RPBE//rev-vdW-DF2 run on layer of adsorbed (CH3)3CN on Si-terminated hexagonal MoSi2(10-11), 1.07 nm² of surface per periodic cell (remark: not checked against measurements; the surface itself rearranges; a forced packing, past saturation; may be far too high, as forms that rebuild the surface were set aside) finished: mean formation energy per adsorbate (5.6 per nm², against CH4(g), NH3(g) and H2(g)) = 6.41 eV
r2SCAN+rVV10 run on shorted FeCAP made of (001)-oriented Pca21 Hf0.5Zr0.5O2 and (111)-oriented, titanium-terminated TiN electrodes, 8 cation planes thick, ordered alloy, rock-salt TiN strained to fit the film, abrupt single-domain model, polarization counted from cubic fluorite, with 1/2 N added for each outermost cation at its top interface, polarized away from the top interface, at the interface that the polarization points away from (remark: not checked against measurements; the film became distorted at an interface) finished: greatest height of the film's O beyond its outermost cations = 1.64 Å
a collision-limit estimate on ωB97M-V//PBE0-D3(BJ) run on gas-phase reaction Co(triaz)2 → Co(triaz) + triaz, triaz: 1,3-diisopropyltriazenido (remark: not checked against measurements; a ground state's spin is unsure) finished: log10 of an upper bound on the high-pressure rate constant in s⁻¹ (200 °C) = -22.7, log10 of an upper bound on the high-pressure rate constant in s⁻¹ (300 °C) = -15.3, log10 of an upper bound on the high-pressure rate constant in s⁻¹ (400 °C) = -10.0
PBE0-D3(BJ) run on gas-phase reaction GeCl3(OSiMe3) → GeCl3 + OSiMe3 finished: Ge-O distance to the leaving ligand in the reactant = 1.716 Å, total Wiberg-Mayer bond order to the leaving ligand = 0.84, relaxed force constant of the bond that breaks = 467 N/m, Bader charge on the leaving ligand in the reactant = -0.58 e, electronic dissociation energy to unrelaxed fragments = 423 kJ/mol
HSE06-D3//r2SCAN+rVV10 run on EtSH adsorbed on a free monolayer of MoS2, coverage 0.72 per nm², intact (remark: not checked against measurements) finished: adsorption energy (negative if bound) = -0.48 eV
DD-r2SCAN run on 4H-SiC [P63mc], P on Si's site next to interstitial H, on the quasi-cubic site of Si, net spin 0 μB at charge +2 and 1 μB at charge +1, in a metastable form at charge +1 (remark: one charge is never the lowest (negative U); it has rearranged away from the named sites; the pair isn't bound at some charges; from an extrapolated curve; such values missed their lab check) finished: relaxation energy (charge +1, from the geometry of charge +2) = 1.06 eV
r2SCAN ΔSCF on r2SCAN+rVV10 geometries run on α-cristobalite SiO2(101) with 4.9 single silanols per nm², N atom (in C6H19HfN4; bonded to H, N and Hf; accepting an H bond from O) of the adsorbed product of the step O-Hf(NEtMe)3* + N2H4 → O-Hf(NEtMe)2(NHNH2)* + HNEtMe (earlier: Hf(NEtMe)4 binds at O-H and loses NEtMe as HNEtMe), coverage 0.61 per nm² (remark: not checked against measurements; the product may have lower forms) finished: core-level N 1s binding-energy shift (relative to N bonded to 2 H and N in gaseous N2H4) = -1.44 eV, initial-state part of the N 1s shift (relative to N bonded to 2 H and N in gaseous N2H4) = 0.68 eV, final-state (screening) part of the N 1s shift (relative to N bonded to 2 H and N in gaseous N2H4) = -2.12 eV
ωB97X-D3(BJ) run on gaseous SeS, name: selenium monosulfide finished: Hirshfeld charge on the Se atom = 0.06 e, Hirshfeld charge on the S atom = -0.06 e, Hirshfeld spin population on the Se atom = 1.06, Hirshfeld spin population on the S atom = 0.94
ωB97M-V//ωB97X-D3(BJ) run on gas-phase ion-pair formation e⁻ + MoO2(NEt2) → MoO2⁻ + NEt2⁺ (rearranged) + e⁻ (remark: not checked against measurements) finished: thermochemical threshold energy at 0 K = 6.82 eV
scalar-relativistic LDA run on an isolated pair of neutral Fe and Ru atoms, lowest electronic state found, head-on collision, by centre-of-mass energy (remark: not checked against measurements) finished: distance of closest approach (at 1 eV) = 1.490 Å, distance of closest approach (at 3 eV) = 1.444 Å, distance of closest approach (at 10 eV) = 1.342 Å, distance of closest approach (at 30 eV) = 1.198 Å, distance of closest approach (at 100 eV) = 0.996 Å, distance of closest approach (at 300 eV) = 0.796 Å
PBE0-D3(BJ)//ωB97X-D3(BJ) run on the gas-phase dissociative electron attachment e⁻ + FeH(CO)2 → Fe(CO)2⁻ + H (remark: not checked against measurements; a ground state's spin is unsure) finished: thermochemical threshold energy at 0 K = 1.36 eV
HISS + transition-state theory with r2SCAN prefactors run on oxygen vacancy (V_O) in amorphous indium gallium zinc oxide with In:Ga:Zn = 1:1:4, 156-atom supercell, sample 2 (remark: a learned potential made the glass; not checked against measurements; corrected for the glass's own relaxation) finished: activation energy of the defect's diffusivity (charge +2, 100 to 400 °C) = 1.91 eV, log10 of the diffusivity's Arrhenius prefactor in cm²/s (charge +2, 100 to 400 °C) = 1.0